Simulation summary

C6H18Cl2N6Pt in P21/c, monoclinic by r²SCAN+rVV10 -> hole effective mass mh* at 7° to the [101] axis 4.6 m0